Q: What does r²SCAN+rVV10 with HSE06 band edges give for an Al-on-Sb substitution in BiSbTe3 (P2/m, #10) (an ordered alloy) (remark: a further charge may be stable; this method missed its lab check)?
A: The sole stable charge state is 0.00 e.

Task: estimate the DD-RSH-CAM result for a Sc-on-Al substitution in ordered In0.25Al0.75As (P-43m, #215) (an ordered alloy).
Answer: sole stable charge state 0.00 e

Q: What does DFT-HSE06 give for an Er-on-Al substitution in ordered In0.75Al0.25As (P-43m, #215) (an ordered alloy)?
A: The sole stable charge state is 0.00 e.

Task: estimate the r²SCAN+rVV10 with HSE06 band edges result for a Be-on-Cd substitution in wurtzite CdSe.
Answer: sole stable charge state 0.00 e

Task: estimate the r²SCAN+rVV10 with HSE06 band edges result for a S-on-Te substitution in rhombohedral Bi2Te3 (on the 6c site with 3 Bi + 2 Te neighbours at a mean 3.36 Å) (remark: this method missed its lab check).
Answer: sole stable charge state 0.00 e